Calculated properties

Task: estimate the DFT-r2SCAN result for CaYNi4 in Immm.
Answer: shear modulus 41 GPa and Young's modulus 107 GPa

Task: estimate the DFT-r2SCAN result for PbScO2 in R-3m.
Answer: shear modulus 46 GPa and Young's modulus 123 GPa

Q: What does DFT-r2SCAN give for CoO2 in Fd-3m?
A: The shear modulus is 57 GPa and the Young's modulus is 146 GPa.

Q: What does DFT-r2SCAN give for Mg2PN3 in P42/mnm?
A: The shear modulus is 71 GPa and the Young's modulus is 183 GPa.

Q: What does DFT-r2SCAN give for Zr2Ti19Al39 in Pmm2?
A: The shear modulus is 86 GPa and the Young's modulus is 208 GPa.

Task: estimate the DFT-r2SCAN result for SrZrN2 in P63/mmc.
Answer: shear modulus 110 GPa and Young's modulus 269 GPa

Task: estimate the DFT-r2SCAN result for Ag6Ga7O14 in R-3.
Answer: shear modulus 42 GPa and Young's modulus 115 GPa

Q: What does DFT-r2SCAN give for Fe6CoAu2 in P4/nmm?
A: The shear modulus is 47 GPa and the Young's modulus is 129 GPa.

Q: What does r²SCAN+rVV10 give for MgCd2Se2S in Cmc21?
A: The shear modulus is 16 GPa and the Young's modulus is 43 GPa.

Q: What does DFT-r2SCAN give for TaCo2Zn in Fm-3m?
A: The shear modulus is 107 GPa and the Young's modulus is 272 GPa.

Q: What does DFT-r2SCAN give for NbPt in P4/nmm?
A: The shear modulus is 60 GPa and the Young's modulus is 164 GPa.

Q: What does DFT-r2SCAN give for ordered HfSb0.5As0.5 in P-6m2?
A: The shear modulus is 58 GPa and the Young's modulus is 149 GPa.

Task: estimate the r²SCAN+rVV10 result for NiTh2N3 in Immm.
Answer: shear modulus 102 GPa and Young's modulus 264 GPa

Task: estimate the r²SCAN+rVV10 result for TaNF2 in P-6m2.
Answer: shear modulus 50 GPa and Young's modulus 120 GPa

Task: estimate the DFT-r2SCAN result for CaPoO3 in R3c.
Answer: shear modulus 14 GPa and Young's modulus 39 GPa

Task: estimate the r²SCAN+rVV10 result for CaIn2S4 in Cccm.
Answer: shear modulus 22 GPa and Young's modulus 57 GPa

Q: What does r²SCAN+rVV10 give for Co4Ga3Sn in Im-3m?
A: The shear modulus is 83 GPa and the Young's modulus is 216 GPa.

Q: What does DFT-r2SCAN give for DyCo2Ga in Pmma?
A: The shear modulus is 48 GPa and the Young's modulus is 125 GPa.

Q: What does r²SCAN+rVV10 give for Ag3InF6 in P21/c?
A: The shear modulus is 10 GPa and the Young's modulus is 30 GPa.

Q: What does DFT-r2SCAN give for Ni3Pt5P3 in I41md?
A: The shear modulus is 59 GPa and the Young's modulus is 163 GPa.

Q: What does DFT-r2SCAN give for MoO3 in Cc?
A: The shear modulus is 33 GPa and the Young's modulus is 86 GPa.

Q: What does DFT-r2SCAN give for NdPaO4 in P4/mmm?
A: The shear modulus is 78 GPa and the Young's modulus is 208 GPa.

Q: What does DFT-r2SCAN give for CuGa5O8 in F-43m?
A: The shear modulus is 65 GPa and the Young's modulus is 174 GPa.

Q: What does DFT-r2SCAN give for MgIr5PtZnGa4 in Imm2?
A: The shear modulus is 93 GPa and the Young's modulus is 244 GPa.

Task: estimate the DFT-PBEsol result for Ni24OsSi7 in Pm-3m.
Answer: shear modulus 114 GPa and Young's modulus 296 GPa

Task: estimate the r²SCAN+U result for perovskite CaFeO3 in Pnma.
Answer: shear modulus 84 GPa and Young's modulus 218 GPa

Task: estimate the DFT-PBEsol result for NaLiHfZr3N6 in P3112.
Answer: shear modulus 131 GPa and Young's modulus 317 GPa

Q: What does r²SCAN+rVV10 give for Ga2Se5 in C2/m?
A: The shear modulus is 16 GPa and the Young's modulus is 39 GPa.

Q: What does DFT-r2SCAN give for Fe7Co4Ga in P-1?
A: The shear modulus is 98 GPa and the Young's modulus is 249 GPa.

Q: What does DFT-r2SCAN give for Fe13Cu2Si4 in R-3m?
A: The shear modulus is 65 GPa and the Young's modulus is 174 GPa.

Task: estimate the DFT-r2SCAN result for Ca3Ge2 in R-3.
Answer: shear modulus 24 GPa and Young's modulus 59 GPa

Q: What does r²SCAN+rVV10 give for BaLu2Te4 in R-3m?
A: The shear modulus is 16 GPa and the Young's modulus is 40 GPa.